Ga$_{2}$In$_{5}$N$_{8}$Sc [#156]
functional: r²SCAN
directionally averaged hole effective mass (harmonic mean): 0.390 mₑ